{"compound": "Heusler Ni2MnSn", "space_group": "Fm-3m", "system": "(110) surface, 4.3 Å film", "method": "LDA", "work function [eV]": 4.47}
{"compound": "magnesium germanium diphosphide (110)", "space_group": "I-42d", "system": "4.1 Å thick film", "method": "GGA-PBEsol", "ionization potential [eV]": 5.64}
{"compound": "W2S3Se", "space_group": "Cm", "method": "PBE+D3(BJ)", "mean spacing of the layers [Å]": 6.150}
{"compound": "MnSiN2", "space_group": "Pna21", "method": "GGA-PBE", "largest spin moment on one atom [μB]": 4.025}
{"compound": "hafnium titanium tin sulfide (HfTiSn2S8)", "space_group": "C2/m", "method": "MACE-MPA-0 (machine-learned potential)", "bulk modulus [GPa]": 46}
{"compound": "SrI2", "space_group": "Pnma", "method": "HSE06@PBE", "calculated band gap [eV]": 4.71}
{"compound": "GaIn2P2As (010)", "space_group": "Imm2", "system": "6.1 Å thick film", "method": "LDA", "remark": "doubtful: the result may owe much to the strain of another method's geometry", "calculated band gap [eV]": 0.46}
{"compound": "4H-carborundum", "system": "B at the C position (site 2 of 2), 1 out of 16", "method": "GGA-PBE", "remark": "doubtful: it includes the strain energy of another functional's geometry", "substitution energy [eV]": 2.06}